{"compound": "Aurivillius-phase SrBi2Ta2O9", "space_group": "#36", "system": "Cr atom occupying a Bi lattice site", "method": "the study of a defect (r²SCAN, against HSE06's band edges)", "defect formation energy at mid-gap under the most favorable growth conditions [eV]": 1.76}
{"compound": "Zn4Te3Se", "space_group": "P-43m", "system": "P on Te's site", "method": "the study of a defect (r²SCAN+rVV10, against HSE06's band edges)", "defect formation energy at mid-gap under the most favorable growth conditions [eV]": 0.04}
{"compound": "Bi3NbO7", "space_group": "C2221", "system": "interstitial Cu", "method": "the study of a defect (r²SCAN, against HSE06's band edges)", "defect formation energy at mid-gap under the most favorable growth conditions [eV]": 1.32, "interstitial formation energy at mid-gap (elemental reference) [eV]": 1.32}
{"compound": "ordered Sn0.75Ge0.25O2", "space_group": "#71", "system": "interstitial Be", "method": "the study of a defect (r²SCAN, against HSE06's band edges)", "defect formation energy at mid-gap under the most favorable growth conditions [eV]": -1.17, "interstitial formation energy at mid-gap (elemental reference) [eV]": -4.44}
{"compound": "Ag3AsS4", "space_group": "#31", "system": "interstitial Cu", "method": "the study of a defect (r²SCAN, against HSE06's band edges)", "defect formation energy at mid-gap under the most favorable growth conditions [eV]": 0.90, "interstitial formation energy at mid-gap (elemental reference) [eV]": 0.25}
{"compound": "rocksalt PbSe", "space_group": "#225", "system": "interstitial Fe", "method": "the study of a defect (r²SCAN+rVV10, against HSE06's band edges)", "defect formation energy at mid-gap under the most favorable growth conditions [eV]": 1.52, "interstitial formation energy at mid-gap (elemental reference) [eV]": 1.52}
{"compound": "ordered Cd0.5Zn0.5S", "space_group": "#115", "system": "Sb atom occupying a S lattice site", "method": "the study of a defect (r²SCAN, against HSE06's band edges, with one trapped carrier's self-interaction removed)", "defect formation energy at mid-gap under the most favorable growth conditions [eV]": 1.61}
{"compound": "Cu6Zn3Sn3Se4S8", "space_group": "#8", "system": "interstitial Li", "method": "the study of a defect (r²SCAN, against HSE06's band edges)", "defect formation energy at mid-gap under the most favorable growth conditions [eV]": 0.84, "interstitial formation energy at mid-gap (elemental reference) [eV]": -1.04}
{"compound": "GaAl3N4", "space_group": "Pm", "system": "Co on Al's site", "method": "the study of a defect (r²SCAN, against HSE06's band edges)", "defect formation energy at mid-gap under the most favorable growth conditions [eV]": 2.52}
{"compound": "W2NCl9", "space_group": "#14", "system": "interstitial Na", "method": "the study of a defect (r²SCAN+rVV10, against HSE06's band edges, with one trapped carrier's self-interaction removed)", "defect formation energy at mid-gap under the most favorable growth conditions [eV]": -0.49, "interstitial formation energy at mid-gap (elemental reference) [eV]": -3.84}
{"compound": "BiSb3Te6", "space_group": "#166", "system": "interstitial Br", "method": "the study of a defect (r²SCAN+rVV10, against HSE06's band edges)", "defect formation energy at mid-gap under the most favorable growth conditions [eV]": 2.05, "interstitial formation energy at mid-gap (elemental reference) [eV]": 0.97}
{"compound": "wurtzite InAs", "space_group": "#186", "system": "Mg atom occupying an In lattice site", "method": "the study of a defect (r²SCAN, against HSE06's band edges)", "defect formation energy at mid-gap under the most favorable growth conditions [eV]": 0.57}
{"compound": "ordered In0.875Al0.125Sb", "space_group": "#216", "system": "interstitial Li", "method": "the study of a defect (r²SCAN+rVV10, against HSE06's band edges)", "defect formation energy at mid-gap under the most favorable growth conditions [eV]": 0.07, "interstitial formation energy at mid-gap (elemental reference) [eV]": -0.80}
{"compound": "ordered Sn0.5Ge0.25Si0.25", "space_group": "#122", "system": "B atom occupying a Si lattice site", "method": "the study of a defect (r²SCAN, against HSE06's band edges)", "defect formation energy at mid-gap under the most favorable growth conditions [eV]": 0.93}
{"compound": "Sr2GeO4", "space_group": "#33", "system": "interstitial H", "method": "the study of a defect (r²SCAN, against HSE06's band edges)", "defect formation energy at mid-gap under the most favorable growth conditions [eV]": 0.50}
{"compound": "TeSe3O", "space_group": "#1", "system": "Sb atom occupying a Te lattice site", "method": "the study of a defect (r²SCAN+rVV10, against HSE06's band edges, with one trapped carrier's self-interaction removed)", "defect formation energy at mid-gap under the most favorable growth conditions [eV]": 0.06}
{"compound": "ilmenite-type ZnTiO3", "space_group": "#148", "system": "interstitial Li", "method": "the study of a defect (r²SCAN, against HSE06's band edges)", "defect formation energy at mid-gap under the most favorable growth conditions [eV]": 0.15, "lithium interstitial defect formation energy relative to the pure element, with the Fermi level at midgap [eV]": -1.92}
{"compound": "Mg2CdSe3", "space_group": "#9", "system": "interstitial Al", "method": "the study of a defect (r²SCAN+rVV10, against HSE06's band edges, with one trapped carrier's self-interaction removed)", "defect formation energy at mid-gap under the most favorable growth conditions [eV]": 1.97, "interstitial formation energy at mid-gap (elemental reference) [eV]": 1.54}
{"compound": "Sr2Sc2O5", "space_group": "#12", "system": "Sn atom occupying a Sc lattice site", "method": "the study of a defect (r²SCAN, against HSE06's band edges)", "defect formation energy at mid-gap under the most favorable growth conditions [eV]": 0.45}
{"compound": "Bi14MoO24", "space_group": "#1", "system": "interstitial F", "method": "the study of a defect (r²SCAN, against HSE06's band edges)", "defect formation energy at mid-gap under the most favorable growth conditions [eV]": -0.15, "fluorine interstitial defect formation energy relative to the pure element, with the Fermi level at midgap [eV]": -3.32}
{"compound": "ordered In0.125Ga0.875As", "space_group": "#216", "system": "interstitial Zn", "method": "the study of a defect (r²SCAN, against HSE06's band edges)", "defect formation energy at mid-gap under the most favorable growth conditions [eV]": 1.90, "interstitial formation energy at mid-gap (elemental reference) [eV]": 1.90}
{"compound": "Ca2Zr3O8", "space_group": "#12", "system": "interstitial Na", "method": "the study of a defect (r²SCAN, against HSE06's band edges, with one trapped carrier's self-interaction removed)", "defect formation energy at mid-gap under the most favorable growth conditions [eV]": -0.95, "sodium interstitial defect formation energy relative to the pure element, with the Fermi level at midgap [eV]": -1.03}
{"compound": "PrSF", "space_group": "P4/nmm", "system": "interstitial H", "method": "the study of a defect (r²SCAN+rVV10, against HSE06's band edges)", "defect formation energy at mid-gap under the most favorable growth conditions [eV]": 1.12}
{"compound": "Ag2HgSiSe3S", "space_group": "Cm", "system": "interstitial Na", "method": "the study of a defect (r²SCAN+rVV10, against HSE06's band edges)", "defect formation energy at mid-gap under the most favorable growth conditions [eV]": 0.73, "interstitial formation energy at mid-gap (elemental reference) [eV]": -1.38}
{"compound": "Sr4Bi2O", "space_group": "#107", "system": "interstitial Zn", "method": "the study of a defect (r²SCAN+rVV10, against HSE06's band edges)", "defect formation energy at mid-gap under the most favorable growth conditions [eV]": 1.42, "interstitial formation energy at mid-gap (elemental reference) [eV]": 1.33}
{"compound": "Ca2Hf3O8", "space_group": "#12", "system": "interstitial C", "method": "the study of a defect (r²SCAN, against HSE06's band edges)", "defect formation energy at mid-gap under the most favorable growth conditions [eV]": 4.01, "interstitial formation energy at mid-gap (elemental reference) [eV]": 4.01}
{"compound": "MgHgZn2S4", "space_group": "#121", "system": "interstitial P", "method": "the study of a defect (r²SCAN, against HSE06's band edges)", "defect formation energy at mid-gap under the most favorable growth conditions [eV]": 2.76, "interstitial formation energy at mid-gap (elemental reference) [eV]": 2.55}
{"compound": "ordered In0.75Ga1.25O3", "space_group": "#230", "system": "interstitial Ag", "method": "the study of a defect (r²SCAN, against HSE06's band edges)", "defect formation energy at mid-gap under the most favorable growth conditions [eV]": 3.22, "interstitial formation energy at mid-gap (elemental reference) [eV]": 3.22}
{"compound": "enargite-type Cu3PSe4", "system": "interstitial S", "method": "the study of a defect (r²SCAN, against HSE06's band edges)", "defect formation energy at mid-gap under the most favorable growth conditions [eV]": 1.99, "interstitial formation energy at mid-gap (elemental reference) [eV]": 1.65}
{"compound": "ZnHfN2", "space_group": "P3m1", "system": "interstitial As", "method": "the study of a defect (r²SCAN, against HSE06's band edges)", "defect formation energy at mid-gap under the most favorable growth conditions [eV]": 5.52, "interstitial formation energy at mid-gap (elemental reference) [eV]": 4.97}
{"compound": "C6N4", "space_group": "#14", "system": "interstitial H", "method": "the study of a defect (r²SCAN+rVV10, against HSE06's band edges)", "defect formation energy at mid-gap under the most favorable growth conditions [eV]": 0.32}
{"compound": "ordered Ge0.125Si0.875", "space_group": "#215", "system": "interstitial Cu", "method": "the study of a defect (r²SCAN, against HSE06's band edges)", "defect formation energy at mid-gap under the most favorable growth conditions [eV]": 1.49, "interstitial formation energy at mid-gap (elemental reference) [eV]": 1.39}